| Formula | Symmetry | Case | Functional | Remark | Result |
|---|---|---|---|---|---|
| a Si dangling bond (backed by two Si and one O) near the interface of HfO2/SiO2 on Si(001) | - | 0.6 Å into the Si from interface 1, the upper (001) face of Si against SiO2, total charge 0, reaction: Si• + H2O → Si-OH + H | HSE06 | one path at one site in one model; the molecule starts bonded to another atom; the released atom ends up bonded, not free; an end point may not be fully relaxed; the path dips below its end; not checked against measurements | ΔE_rxn 1.44 eV |
| monoclinic HfZrO₄ | Pc | Ag incorporated on the Hf sublattice, polar orthorhombic phase, Hf and Zr in alternate (001) planes, charge -3, atom: O with 2 Zr at 2.09 to 2.11 Å, 1 Hf at 2.15 Å and 1 Ag at 2.32 Å, 2.3 Å from the defect | HSE06 ΔSCF on r2SCAN geometries | such values missed their lab check | O 1s core-level shift relative to the same site in the perfect crystal -1.06 eV; O 1s core-level shift with respect to the site-averaged pristine bulk value -0.83 eV |